DFT results

According to DFT (PBE), LuO$_{2}$SSb [P2/c, no. 13] has a formation energy of -2.1 eV per atom. At the hybrid DFT (HSE06) level, Co2B2O5 [P-1] shows a calculated direct band gap of 4.56 eV. According to r2SCAN+rVV10, potassium hexachloroniobate(V) [F$\bar{4}$3m, no. 216] has a mass density of 2.46 g/cm3, a decomposition energy (negative if stable) of 23 meV atom⁻¹ and a cohesive energy E$_{c}$ of 3.72 eV per atom. At the DFT (r2SCAN) level, Mg2Pb [Fm-3m] shows a mass density of 5.34 g/cm3, a decomposition energy (negative if stable) of -50 meV atom⁻¹ and a cohesive energy E$_{c}$ of 2.25 eV per atom. Measurements on it find a density of 5.1 g/cm³ (antifluorite).